When Np2O4F in R-3m is calculated with r2SCAN meta-GGA, the atomic volume is 13 Å³/atom.
When Al2Mg3Se6 in R3 is calculated with r2SCAN+rVV10, the CBM effective mass is 0.26 m_e.